DFT results

CuTi₃Sn₂(PO₄)₆ in P1, No. 1
functional: r2SCAN+U
Pugh ratio (K/G): 1.91
speed of longitudinal sound waves: 4.91 km/s
speed of sound (transverse waves): 2.73 km/s
average sound velocity: 3.04 km/s
Debye temperature (ΘD): 385 K
theoretical minimum κL: 1.0 W/(m K)

ZrPd₉Al₂ in P4/mmm, No. 123
functional: r²SCAN
remark: metallic, and in good metals electrons carry most of the heat
Pugh ratio (K/G): 2.82
speed of longitudinal sound waves: 5.13 km/s
speed of sound (transverse waves): 2.52 km/s
average sound velocity: 2.83 km/s
Debye temperature (ΘD): 342 K
theoretical minimum κL: 0.93 W/(m K)

Rb₂KRhH₆ in Fm3̄m, No. 225
functional: r²SCAN
Pugh ratio (K/G): 1.55
speed of longitudinal sound waves: 3.81 km/s
speed of sound (transverse waves): 2.25 km/s
average sound velocity: 2.49 km/s
Debye temperature (ΘD): 296 K
theoretical minimum κL: 0.74 W/(m K)

Bi(HSeO3)(SeO3) in Cmc21
functional: r2SCAN+rVV10
Pugh ratio (K/G): 1.84
speed of longitudinal sound waves: 2.25 km/s
speed of sound (transverse waves): 1.26 km/s
average sound velocity: 1.41 km/s
Debye temperature (ΘD): 165 K
theoretical minimum κL: 0.41 W/(m K)